DFT results

* Hf3Pd2Si4 (space group C2/m, #12): r2SCAN colour CIELAB (L*) 76, colour CIELAB (a*) 0.00, colour CIELAB (b*) 3, colour CIELAB (C*) 3
* Ru3AuAl4 (space group Pmmm, #47): r2SCAN colour CIELAB (L*) 74, colour CIELAB (a*) -1, colour CIELAB (b*) 0.00, colour CIELAB (C*) 1
* CuZnF6 (space group R-3, #148): r2SCAN colour CIELAB (L*) 66, colour CIELAB (a*) 0.00, colour CIELAB (b*) 1, colour CIELAB (C*) 1
* NaBa3Si23 silicon clathrate: r2SCAN colour CIELAB (L*) 63, colour CIELAB (a*) 0.00, colour CIELAB (b*) -15, colour CIELAB (C*) 15